First-principles data

Compound & Symmetry & Theory & Net magnetic moment [μB/atom] \\
\hline
Pb2TlSbTe4 & #65 & r2SCAN & 0.00 \\